lone iridium adatom on suspended monolayer 1H-MoSe2 with one oxygen dopant replacing an Se atom of the upper face by RPBE on r2SCAN+rVV10 geometries (remark: not checked against measurements) => through-plane migration barrier across the sheet from the deepest site 1.65 eV
Zn-substituted wurtzite GaN, 6.25% on cation sites, with 2.08% of N sites vacant to compensate, zero stress, single Ga45Zn3N47 SQS, homogeneous polarization switching via the nonpolar h-BN-like phase by DFT (LDA) (remark: the same calculation in r2SCAN+rVV10 missed its lab check; real films switch at far lower fields) => E_c,int from the path's maximum slope, forward direction 41.8 MV/cm, E_c,int from the path's maximum slope, backward direction 42.1 MV/cm
Ru(EtCp)2 adsorbed on Si0.5Ge0.5(100)-(2×1), with one Cl on each dimer atom, molecular adsorption, coverage 0.82 nm⁻² by RPBE-D3//r2SCAN+rVV10 (remark: not checked against measurements; the gap nearly closes, so it's sensitive to the cell and method; one random arrangement of the alloy) => adsorbate binding energy E_b (more negative = stronger binding) -0.64 eV
gas-phase reaction AlCl2(OSiMe3) → AlCl2 + OSiMe3 by a collision-limit estimate on CCSD(T)//PBE0-D3(BJ) (remark: not checked against measurements) => log₁₀ of the upper-bound high-pressure-limit rate coefficient in s⁻¹ at 200 °C -42.9, log₁₀ of the upper-bound high-pressure-limit rate coefficient in s⁻¹ at 300 °C -32.0, log₁₀ of the upper-bound high-pressure-limit rate coefficient in s⁻¹ at 400 °C -24.4